DFT results

Compound, Case, Method, Remark, "Overall barrier (largest rise from any state to a later one, desorption included) [eV]"
hydroxylated alpha-Al2O3 (0001) surface with 15.3 bridging OH groups per square nanometre, "reaction O-H* + O-Hf(OH)3* → (O)2Hf(OH)2* + H2O (condensation; following O-H* + HfCl4 → O-HfCl3* + HCl and then O-HfCl3* + H2O → O-HfCl2(OH)* + HCl and then O-HfCl2(OH)* + H2O → O-HfCl(OH)2* + HCl and then O-HfCl(OH)2* + H2O → O-Hf(OH)3* + HCl; the grafted Hf is bonded to one O and two OH of the surface), 1.37 nm² cell", HSE06-D3(BJ)//r2SCAN+rVV10, "not checked against measurements; the path ends above the lowest product, and the step's own rise may be far lower", 1.62